With r²SCAN, we obtain for the (11-26) surface of Ti9O2N4 in P-3c1 a vacuum work function of 3.06 eV.